At the transition-state theory on optB88-vdW//r2SCAN+rVV10 level, the reaction HfCl4 → HfCl3* + Cl* at a full inhibitor layer of octylphosphonic acid (bound by OctPO3H2 + OH* → PC8H17O3* + H* + H2O; 5.0 per nm²) on amorphous HfO2 with 6.7 OH per nm² (1.19 nm² cell, gas at 10 Pa) (remark: not checked against measurements; from a constrained structure, not a true saddle; one patch of a glass that a learned potential made; the reference layer relaxed to a lower form; with estimated vibrations) shows a log10 of the first-order rate constant for reaction of the adsorbed species, in s⁻¹, at 250 °C of -25.6. At the transition-state theory on rev-vdW-DF2//r2SCAN+rVV10 level, the reaction [C4H9S]* + HfCp2Me2 → Me* + [C4H9S]Hf(C5H5)2Me (HfCp2Me2 = bis(cyclopentadienyl)dimethylhafnium) at a full inhibitor layer of butanethiol (bound by BuSH → C4H9S* + ½ H2; 6.1 per nm²) on clean W(110) (1.48 nm² cell, gas at 10 Pa) (remark: not checked against measurements; from a constrained structure, not a true saddle; with estimated vibrations) shows an Arrhenius activation energy of the surface reaction starting from the adsorbed state at 250 °C of 8.55 eV, a log10 of the first-order rate constant for reaction of the adsorbed species, in s⁻¹, at 250 °C of -72.4 and a decadic logarithm of the reaction probability per incident molecule at 250 °C of -87.5. According to transition-state theory on rev-vdW-DF2//r2SCAN+rVV10, the reaction Ru(tmm)(CO)3 → Ru(tmm)(CO)2* + CO* (Ru(tmm)(CO)3 = tricarbonyl(trimethylenemethane)ruthenium) at a full inhibitor layer of 1-hexene (bound by BuCHCH2 → C6H11* + ½ H2; 4.4 per nm²) on bare Ru(0001) (1.57 nm² cell, gas at 10 Pa) (remark: not checked against measurements; an unconfirmed saddle; the inhibitors move aside, over an unknown barrier; the top may be a constrained point on the way into the layer; with estimated vibrations) has an Arrhenius activation energy of the surface reaction starting from the adsorbed state at 250 °C of 0.73 eV, a log10 of the first-order rate constant for reaction of the adsorbed species, in s⁻¹, at 250 °C of 5.4, a base-10 logarithm of the reverse rate coefficient in s⁻¹ at 250 °C of 10.7 and a log10 of the forward rate per site in s⁻¹ at 250 °C, ignoring the reverse reaction of -4.8. According to ωB97M-V//r2SCAN+rVV10, the reaction C8H11O2Si* + H2O → C8H12O3Si + H* at a full inhibitor layer of trimethoxy(phenyl)silane (bound by SiPh(OMe)3 + H* → SiC8H11O2* + CH4O; 2.1 per nm²) on amorphous SiO2 with 4.1 OH per nm² (1.45 nm² cell) (remark: r2SCAN+rVV10 missed its lab check on layers' densities and losses; a higher saddle may lie on the way; one patch of a glass that a learned potential made; the slab has a lower form) has an E$_a$ from the adsorbed state of 1.74 eV and an apparent activation energy relative to the separated reactants of 1.05 eV. At the transition-state theory on optB88-vdW//r2SCAN+rVV10 level, the reaction Hf(NMe2)4 → C8H23HfN4* + H* (by C-H scission; Hf(NMe2)4 = tetrakis(dimethylamido)hafnium) at a full inhibitor layer of butanoic acid (bound by nPrCOOH → C4H7O2* + ½ H2; 6.1 per nm²) on clean Cu(111) (1.48 nm² cell, gas at 10 Pa) (remark: not checked against measurements; a surface atom is drawn up, over an unknown barrier; from a constrained structure, not a true saddle; with estimated vibrations) shows a log10 of the first-order rate constant for reaction of the adsorbed species, in s⁻¹, at 250 °C of -24.8. According to transition-state theory on rev-vdW-DF2//r2SCAN+rVV10, H2 adsorbed on TiN(111), with a full layer of O in the places of the next N, and H on one O in three, carrying the product of O-H* + Ru(tmm)(CO)3 → O-Ru(CO)3(tmm·H)* (0.93 nm² cell, gas at 10 Pa) (remark: not checked against measurements; the precursor's own reaction is doubtful; the reference surface relaxed to a lower form) has a log10 of the equilibrium fractional coverage by the intact molecule at 250 °C, ignoring reactions of -8.0. At the transition-state theory on optB88-vdW//r2SCAN+rVV10 level, the reaction Ru(PhEt)(Et-chd) → Ru(PhEt)* + Et-chd* (with further changes of bonds; Ru(PhEt)(Et-chd) = (1-ethyl-1,4-cyclohexadiene)(ethylbenzene)ruthenium) on bare TiSi$_2$ (C54) (001) (1.57 nm² cell, gas at 10 Pa) (remark: r2SCAN+rVV10 missed its lab check on sticking probabilities; a by-product's leaving isn't counted; a higher saddle may lie on the way; crowded by its periodic images; other bonds change too; the adsorbed molecule has a nearly broken bond; the product can fall back, so it assumes a further step that takes 1 s; the saddle may be that of another motion; the slab has a lower form) shows a log10 of the site-normalized net reaction rate in s⁻¹ at 150 °C, with competing channels neglected of 0.6, a log10 of the site-normalized net reaction rate in s⁻¹ at 250 °C, with competing channels neglected of 0.4, a log10 of the site-normalized net reaction rate in s⁻¹ at 350 °C, with competing channels neglected of 0.3 and a log10 of the site-normalized net reaction rate in s⁻¹ at 450 °C, with competing channels neglected of 0.2. According to transition-state theory on r2SCAN+rVV10, H2 adsorbed on amorphous WO3 with 4.1 OH per nm² (a model of tungsten's native oxide), carrying the product of O-H* + RuCpEt(CO)2 → O-Ru(C5H5)(CO)2* + C2H6 (1.46 nm² cell, gas at 10 Pa) (remark: not checked against measurements; one patch of a glass that a learned potential made; the precursor's own reaction is doubtful) has a log10 of the equilibrium fractional coverage by the intact molecule at 250 °C, ignoring reactions of -8.2. According to transition-state theory on optB88-vdW//r2SCAN+rVV10, the reaction MoCl5 → MoCl4* + Cl* at a full inhibitor layer of (dimethylamino)dimethyl(3,3,3-trifluoropropyl)silane (bound by SiMe2(C2H4CF3)(NMe2) + H* → SiC5H10F3* + C2H7N; 1.8 per nm²) on amorphous Al$_2$O$_3$ film surface with an areal OH density of 7.2/nm² (1.11 nm² cell, gas at 10 Pa) (remark: not checked against measurements; an unconfirmed saddle; one patch of a glass that a learned potential made; other bonds change too; the slab has a lower form; with estimated vibrations) has an Arrhenius activation energy of the surface reaction starting from the adsorbed state at 400 °C of 0.94 eV, a log10 of the first-order rate constant for reaction of the adsorbed species, in s⁻¹, at 400 °C of 6.2 and a log10 of the forward rate per site in s⁻¹ at 400 °C, ignoring the reverse reaction of -2.9. At the optB88-vdW//r2SCAN+rVV10 level, bis(cyclopentadienyl)cobalt adsorbed on a full inhibitor layer of acetic acid (bound by AcOH → C2H3O2* + ½ H2; 6.8 per nm²) on clean Co(0001) (1.47 nm² cell) (remark: not checked against measurements; its electronic state is in doubt) shows an E$_{ads}$ of the molecule (negative = bound) of -0.43 eV. According to r2SCAN+rVV10, MoCl5 adsorbed on a full inhibitor layer of benzenethiol (bound by PhSH → C6H5S* + ½ H2; 2.0 per nm²), less one molecule per cell, on clean Mo(110) (1.54 nm² cell) (remark: not checked against measurements) has an E$_{ads}$ of the molecule (negative = bound) of -7.04 eV. According to transition-state theory on r2SCAN+rVV10, H2 adsorbed on hydroxylated monoclinic ZrO2(-111), with 4.5 bridging OH per nm², carrying the product of O-H* + MoO2Br2 → O-MoO2Br* + HBr (1.33 nm² cell) (remark: not checked against measurements) has an Arrhenius E$_a$ for molecular desorption at 250 °C of 0.09 eV, a log10(ν$_{des}$ / s⁻¹) for desorption of the intact molecule at 250 °C of 13.9, a decadic logarithm of the molecular desorption rate constant in s⁻¹ at 150 °C of 12.8 and a decadic logarithm of the molecular desorption rate constant in s⁻¹ at 250 °C of 13.0. According to transition-state theory on r2SCAN+rVV10, MoCl5 adsorbed on a full inhibitor layer of butanethiol (bound by BuSH → C4H9S* + H*; 4.4 per nm²), less one molecule per cell, on bare NiSi(010), in the setting Pnma, whose b is the shortest axis (1.13 nm² cell) (remark: not checked against measurements; the reference layer relaxed to a lower form; the slab has a lower form; with estimated vibrations) has an Arrhenius E$_a$ for molecular desorption at 400 °C of 1.97 eV, a log10(ν$_{des}$ / s⁻¹) for desorption of the intact molecule at 400 °C of 17.5, a decadic logarithm of the molecular desorption rate constant in s⁻¹ at 250 °C of -1.5, a decadic logarithm of the molecular desorption rate constant in s⁻¹ at 400 °C of 2.8 and a decadic logarithm of the molecular desorption rate constant in s⁻¹ at 550 °C of 5.5.